Computed values

Bismuth-site magnesium in rhombohedral dibismuth tritelluride was studied in DFT-HSE06 (remark: this method missed its lab check), where its highest stable charge equals 0.00 e and its lowest stable charge equals -1 e.

Selenium-site hydrogen in ordered Mg0.5Zn0.5Se (P-4m2, tetragonal) (an ordered alloy) was studied in r2SCAN+rVV10 with HSE06 band edges (remark: this method missed its lab check), where its highest stable charge equals 1 e and its lowest stable charge equals -1 e.

Tantalum-site carbon in Aurivillius-phase strontium bismuth tantalum oxide (Cmc2_1, orthorhombic) was studied in r2SCAN with HSE06 band edges (remark: this method missed its lab check), where its highest stable charge equals 3 e and its lowest stable charge equals -1 e.

Within DFT-HSE06, gallium-site magnesium in ordered Ga0.5Al0.5Sb (P-4m2, tetragonal) (an ordered alloy) (remark: not checked against measurements) is found to have a highest stable charge of 0.00 e and a lowest stable charge of -1 e.